Calculated properties

Within PET-MAD-S 1.6 (machine-learned potential), neutral Cu_i in InGaAsSb (space group P-4m2) (supercell size: 32 atoms, reference: pure elements) is found to have an E_form of 1.24 eV.
Neutral Pt_Rh in Rh2Pt (space group I4/mmm) (platinum-rich, 27 atoms/cell) was studied in PBEsol, where its E_form equals -0.02 eV.
Within mBEEF, Cs_K in KRuO4 (space group I41/a) (1 of 4 replaced) (remark: doubtful: it includes the strain energy of another functional's geometry) is found to have a substitution energy E_sub of 0.10 eV.
Within MS-PBEl, the Li2CdSiS4 (100) surface (space group I-4) (14.0 Å thick layer) (remark: doubtful: it includes the strain energy of another functional's geometry) is found to have a specific surface energy of 0.48 J/m^2.
the Ni3Cu5In4 (10-10) surface (space group P-3m1) (11.1 Å thick layer) was studied in vdW-DF3-opt2, where its work function Φ equals 4.63 eV.
Ti3Si2Ge4 (space group C2) was studied in HISS, where its electronic DOS in a window of about ±0.4 eV centered on the Fermi energy equals 0.305 states/eV per atom and its mixing enthalpy with respect to P6222 TiSi2 and P6222 TiGe2 equals 19.19 meV atom⁻¹.
Mn substituting for Rh (site 1 of 2) in IrRh3 (space group I4/mmm) (1 in 24) was studied in r2SCAN, where its electronic DOS in a window of about ±0.4 eV centered on the Fermi energy equals 1.137 states/eV per atom, its DOS spin polarization near EF equals 0.16 % and its highest spin magnetic moment among all atomic sites equals 3.786 μB.
A neutral Ir vacancy (next to 3 Ca and 6 Sn) in CaIrSn (space group P31m) (27-atom cell) was studied in AM05, where its electronic DOS in a window of about ±0.4 eV centered on the Fermi energy equals 0.575 states/eV per atom.
Within PBEsol, a neutral Sb vacancy (site 1 of 6) in In3Ga5Sb8 (space group Pmm2) (32-atom cell, from the pure elements) (remark: doubtful) is found to have an E_form of 2.62 eV.
Within PBEsol, neutral V_Sc (site 2 of 2) in YScN2 (space group Pmmm) (supercell size: 24 atoms, reference: pure elements) (remark: doubtful) is found to have an E_form of 9.87 eV.
Within vdW-DF2, neutral V_Sr in Cs2Sr2PAs (space group P4mm) (supercell size: 24 atoms) is found to have a calculated largest eigenvalue gap in the neighborhood of the Fermi level of 0.742 eV and a calculated HOMO-LUMO gap of 0.000 eV.
Hg_Ga (site 2 of 2) in VGa3 (space group I4/mmm) (1 of 27 replaced) was studied in LDA (remark: doubtful: it includes the strain energy of another functional's geometry), where its substitution energy E_sub equals 0.84 eV.
F_N (site 1 of 3) in Zr6N5 (space group C2/m) (1 of 15 replaced) was studied in PBEsol, where its electronic DOS in a window of about ±0.4 eV centered on the Fermi energy equals 0.369 states/eV per atom.
Ce6CoSn2 (space group P-62m) was studied in PET-OMat-S (machine-learned potential), where its bulk modulus B0 equals 38 GPa.
Within r²SCAN+D3(BJ), an atomically thin sheet of Sn4GeSe10 (space group C2/m) (2 monolayers) is found to have a calculated band-gap energy of 0.69 eV.
Pt substituting for Al (site 4 of 5) in TiAl3 (space group I4/mmm) (8.33% Pt) was studied in r2SCAN, where its electronic DOS in a window of about ±0.4 eV centered on the Fermi energy equals 0.485 states/eV per atom.
Within PBEsol, the TiNb5Mo6 (001) surface (space group Immm) (6.8 Å thick layer) is found to have a specific surface energy of 2.86 J/m^2.
Within HSE06, Fe_Ir in Zr3Ti2Ir3 (space group P63/mcm) (16.7% Fe substitution) is found to have an electronic DOS in a window of about ±0.4 eV centered on the Fermi energy of 0.707 states/eV per atom.
Within HSE06, the Sc5Co4Ga (101) surface (space group P4/mmm) (9.2 Å thick layer) (remark: doubtful) is found to have a work function Φ of 3.61 eV.
Within PET-MAD-S 1.6+D3(BJ) (machine-learned potential), the Ti2Si (10-10) surface (space group P63/mmc) (11.4 Å thick layer) is found to have a specific surface energy of 2.73 J/m^2.
Ba3RuPd4Au4 (space group P2) was studied in PBEsol, where its electronic DOS in a window of about ±0.4 eV centered on the Fermi energy equals 0.623 states/eV per atom.
Nb_Ge in ilmenite-type ZnGeO3 (space group R-3) (12.5% Nb substitution) was studied in GAM, where its net spin magnetization integrated over the cell equals 0.925 μB and its highest spin magnetic moment among all atomic sites equals 0.670 μB.
the Hf6Al2N (111) surface (space group Fm-3m) (20.1 Å thick layer) was studied in TM (remark: doubtful: it includes the strain energy of another functional's geometry), where its specific surface energy equals 2.22 J/m^2.
Sr3Ta2O8 (space group R-3m) was studied in HSE06, where its optical absorption threshold at 10 per micron equals 7.184 eV, its spectral reflectance at 589 nm equals 8.553 %, its refractive index n (λ = 589 nm) equals 1.827, its optical extinction coefficient at a wavelength of 589 nm equals 0.000 and its refractive index n (λ = 193 nm) equals 2.242.